First-principles data

Ru₂AlGe in P4/mmm, #123 by r2SCAN -> reflectance at a wavelength of 450 nm 45 %, reflectance at a wavelength of 550 nm 36 %, reflectance at a wavelength of 633 nm 28 %, reflectance at a wavelength of 650 nm 26 %
Pd₂AgAu in I4/mmm, #139 by r2SCAN -> reflectance at a wavelength of 450 nm 50 %, reflectance at a wavelength of 550 nm 57 %, reflectance at a wavelength of 633 nm 59 %, reflectance at a wavelength of 650 nm 60 %
SrCaPd₂Zn₂ in P3̄m1, #164 by r2SCAN -> reflectance at a wavelength of 450 nm 55 %, reflectance at a wavelength of 550 nm 64 %, reflectance at a wavelength of 633 nm 60 %, reflectance at a wavelength of 650 nm 59 %
ScRhAu4 in C2/m by r2SCAN -> reflectance at a wavelength of 450 nm 50 %, reflectance at a wavelength of 550 nm 53 %, reflectance at a wavelength of 633 nm 54 %, reflectance at a wavelength of 650 nm 53 %
YW₂Si₂ in I4/mmm, #139 by r2SCAN -> reflectance at a wavelength of 450 nm 50 %, reflectance at a wavelength of 550 nm 53 %, reflectance at a wavelength of 633 nm 48 %, reflectance at a wavelength of 650 nm 48 %
Ca3Rh2Zn9 in Immm by r2SCAN -> reflectance at a wavelength of 450 nm 56 %, reflectance at a wavelength of 550 nm 67 %, reflectance at a wavelength of 633 nm 69 %, reflectance at a wavelength of 650 nm 69 %
TaRh₂Au in P4/mmm, #123 by r2SCAN -> reflectance at a wavelength of 450 nm 63 %, reflectance at a wavelength of 550 nm 60 %, reflectance at a wavelength of 633 nm 59 %, reflectance at a wavelength of 650 nm 58 %
Mg5AgIn8 in I-4 by r2SCAN -> reflectance at a wavelength of 450 nm 83 %, reflectance at a wavelength of 550 nm 82 %, reflectance at a wavelength of 633 nm 82 %, reflectance at a wavelength of 650 nm 82 %
Pd2As in Amm2 by r2SCAN -> reflectance at a wavelength of 450 nm 45 %, reflectance at a wavelength of 550 nm 51 %, reflectance at a wavelength of 633 nm 59 %, reflectance at a wavelength of 650 nm 61 %
CaMg₂Au₂In₂ in R3̄m, #166 by r2SCAN -> reflectance at a wavelength of 450 nm 50 %, reflectance at a wavelength of 550 nm 44 %, reflectance at a wavelength of 633 nm 61 %, reflectance at a wavelength of 650 nm 64 %
Sr₃Al₄Sn₂ in P6̄2m, #189 by r2SCAN -> reflectance at a wavelength of 450 nm 58 %, reflectance at a wavelength of 550 nm 62 %, reflectance at a wavelength of 633 nm 64 %, reflectance at a wavelength of 650 nm 63 %
BaZn₅ in Cmcm, #63 by r2SCAN -> reflectance at a wavelength of 450 nm 59 %, reflectance at a wavelength of 550 nm 61 %, reflectance at a wavelength of 633 nm 58 %, reflectance at a wavelength of 650 nm 58 %